Calculated properties

When the band of the Si-O stretch of O bonded to Hf and Si (mixed with the Si-O stretch of OH bonded to Si; one mode per cell) at the reacting site before the step O-H* + O-Hf(C5H5)(NMe2)2* → (O)2Hf(C5H5)(NMe2)* + HNMe2 (earlier: HfCp(NMe2)3 binds at O-H and loses NMe2 as HNMe2) on a-SiO₂ terminated by OH at an areal density of 4.1 nm⁻² (cell covering 1.5 square nanometres) is calculated with DFT-PBEsol (remark: such values missed their lab check in r2SCAN+rVV10; one small patch, and a learned potential made the glass), the harmonic vibrational frequency is 957 1/cm.